Calculated properties

Task: estimate the ωB97X-D3(BJ) result for gaseous Ru(NH2) (name: amidoruthenium).
Answer: ZPE correction 0.633 eV

Q: What does ωB97X-D3(BJ) give for gaseous TiI (name: titanium monoiodide)?
A: The ZPE correction is 0.017 eV and the ω_harm is 268 cm⁻¹.

Q: What does ωB97X-D3(BJ) give for gaseous LaCl3(OH2) (name: aquatrichlorolanthanum)?
A: The ZPE correction is 0.743 eV, the minimum harmonic frequency ω_min is 19 cm⁻¹ and the highest vibrational frequency in the harmonic approximation is 3890 cm⁻¹.

Q: What does ωB97X-D3(BJ) give for gaseous GaMe(nBu) (name: butyl(methyl)gallium)?
A: The ZPE correction is 4.301 eV.

Task: estimate the ωB97X-D3(BJ) result for gaseous BOCl (name: chlorooxoboron).
Answer: ZPE correction 0.223 eV

Q: What does ωB97X-D3(BJ) give for gaseous TaH5⁺ (doublet, rearranged, cation of: tantalum pentahydride)?
A: The ZPE correction is 0.960 eV, the minimum harmonic frequency ω_min is 407 cm⁻¹ and the highest vibrational frequency in the harmonic approximation is 3528 cm⁻¹.

Task: estimate the ωB97X-D3(BJ) result for gaseous SiH3Br⁺ (doublet, cation of: bromosilane).
Answer: ZPE correction 0.671 eV, minimum harmonic frequency ω_min 250 cm⁻¹ and highest vibrational frequency in the harmonic approximation 2356 cm⁻¹

Q: What does ωB97X-D3(BJ) give for gaseous LaHEt2⁺ (doublet, rearranged, cation of: diethylhydridolanthanum)?
A: The ZPE correction is 3.523 eV.

Task: estimate the ωB97X-D3(BJ) result for gaseous Mo(NtBu)(OH)⁻ (triplet, anion of: (tert-butylimido)(hydroxo)molybdenum).
Answer: ZPE correction 3.766 eV

Task: estimate the ωB97X-D3(BJ) result for gaseous Pd(OAc)2⁺ (doublet, cation of: bis(acetato)palladium).
Answer: ZPE correction 2.827 eV

Task: estimate the ωB97X-D3(BJ) result for gaseous TaCl2(OEt)⁻ (doublet, anion of: dichloro(ethoxo)tantalum).
Answer: ZPE correction 1.956 eV

Task: estimate the ωB97X-D3(BJ) result for gaseous Mo(cod)(CO) (name: carbonyl(1,5-cyclooctadiene)molybdenum).
Answer: ZPE correction 5.194 eV